r2SCAN run on Mg2Mo3F15 [P2/m] finished: volume = 16.3 Å³/atom
PBEsol run on rubidium auride [Pm-3m] finished: net magnetic moment = 0.00 μB/atom